r²SCAN on HSE06 geometries predicts that Cl on O's site next to Zr on Al's site in alpha-Al2O3 (R-3c) (charge 0, spin 1, about C1 symmetry, nucleus: O with 3 Al at 1.78 to 1.92 Å and 1 Zr at 2.11 Å, 2.11 Å from the atom with the most spin) (remark: the ground state is unsure; in a test radical the isotropic part was over 25% off the all-electron value) has an a_iso(¹⁷O) of -5.14 MHz and an anisotropic ¹⁷O hyperfine coupling constant b (A∥ = a + 2b) of 2.32 MHz. PBEsol on HSE06 geometries gives fluorine incorporated on the oxygen sublattice complexed with niobium incorporated on the hafnium sublattice (F_O–Nb_Hf) in monoclinic hafnium oxide (P21/c) (charge 0, spin 1, on the O site with 3 Hf at a mean 2.08 Å, about C1 symmetry, nucleus: O with 3 Hf at 2.12 to 2.24 Å and 1 Nb at 2.21 Å, 2.21 Å from the atom with the most spin) an a_iso(¹⁷O) of 0.89 MHz, an anisotropic ¹⁷O hyperfine coupling constant b (A∥ = a + 2b) of -2.48 MHz, a ¹⁷O quadrupolar coupling constant C_Q of -0.99 MHz and an atomic spin population (Voronoi partitioning) of 0.067 electrons.